fluorite-type CaF₂, neutral V_F, q = 0, unpaired electrons: 1 / RPA+ on r²SCAN's orbitals (remark: not checked against measurements) / formation energy relative to ½ F₂(g) 7.12 eV